Simulation summary

With r2SCAN+D3(BJ), we obtain for Ti2Ta2Se7Te (space group Pm, #6) (-3% isotropic strain within the (001) plane) a maximum first-shell Ta–neighbour separation r_max of 2.589 angstrom and an εzz (z normal to the (001) plane) of 1.723 %.
With PET-OMat-S (machine-learned potential), we obtain for Si13C (space group I-4m2, #119) an elastic modulus C44 of 77.50 GPa, a Poisson's ratio from the Hill-averaged bulk and shear moduli of 0.225, a Vickers hardness HV from an empirical formula of 9.622 GPa, a polycrystalline longitudinal sound velocity of 8.679 km/s, a polycrystalline transverse sound velocity of 5.170 km/s and a θD^el of 641.2 K.
Calculations on intermetallic RhInCu2 (space group Pmm2, #25) with MS-B86bl yield a DOS within ~0.2 eV of EF of 0.431 states/eV per atom.
With PBEsol, we obtain for LiNbSe3 (lithium niobium selenide) (space group R-3, #148) a VRH shear modulus G of 20.10 GPa, an aggregate Young's modulus Y (VRH) of 49.90 GPa, an elastic modulus C11 of 65.44 GPa, an elastic modulus C12 of 15.02 GPa and an elastic modulus C13 of 19.83 GPa.
Calculations on intermetallic Ag2CuAl4 (space group R3m, #160) (-2% isotropic strain within the (0001) plane) with EAM (force field) (remark: doubtful: it relaxed to a cell whose proportions differ from the given one's by over 8%) yield an elastic strain energy of 7.788 meV/atom and a ⟨σ∥⟩ (tension positive) of -4.008 GPa.
Calculations on CaRu2S5O (space group Cm, #8) (uniaxial strain ∥ [100]: +2%) with CHGNet 0.3.0 (machine-learned potential) yield an elastic strain energy of 1.150 meV/atom and a σ (uniaxial, tension positive) of 0.969 GPa.
With r²SCAN, we obtain for GeGa2S4 (space group I-4m2, #119) a cell volume per atom of 19 A^3/atom.
Calculations on In3AlN2P2 (space group Cm, #8) (fixed In3AlN2As2 cell) with optB88-vdW yield a theoretical band gap of 0.0 eV.
Calculations on Hg3ZnSe4 (mercury zinc selenide) (space group Amm2, #38) with Stillinger-Weber (force field) yield a cell volume per atom of 27 A^3/atom.
With r²SCAN, we obtain for YSc2In2N5 (yttrium scandium indium nitride) (space group R3m, #160) (uniaxial strain ∥ [0001]: +1%) a me* of 0.41 m_e.
Calculations on Zn4PbGeO8 (space group C2/m, #12) with HSE06 yield an E_onset (α = 10 μm⁻¹) of 4.309 eV, a reflectivity R(λ = 589 nm) of 10.74 %, a real refractive index (589 nm) of 1.975, an optical extinction coefficient at a wavelength of 589 nm of 0.000, a real refractive index (193 nm) of 2.092 and an optical extinction coefficient at a wavelength of 193 nm of 0.474.
With rMS-RPBEl, we obtain for InAl3STe5 (space group Cm) (remark: doubtful) a me* of 0.31 m_e.